DFT results

MoMn (R-3m); DFT-r2SCAN; energy of formation: 0.11 eV/atom
KNbB2O6 (Pmn21); DFT-r2SCAN; energy of formation: -2.69 eV/atom
C9H6F3N (P21/c); r2SCAN+rVV10; energy of formation: -0.36 eV/atom
InGaSn2S5 (Cmc21); r2SCAN+rVV10; energy of formation: -0.66 eV/atom
Sr3AgAu2 (Cmmm); DFT-r2SCAN; energy of formation: -0.59 eV/atom
Ni2Cu (Cmcm); DFT-r2SCAN; energy of formation: 0.06 eV/atom
NaAg5Cl8 (I-4); r2SCAN+rVV10; energy of formation: -0.84 eV/atom
potassium trichlorostannate (Pnma); r2SCAN+rVV10; energy of formation: -1.67 eV/atom